KGaZrCl6 (#102); r2SCAN+rVV10; electrons per atom (filled shells, Cl 3p) 5.4; band centre from the valence band top (filled shells, Cl 3p) -2.29 eV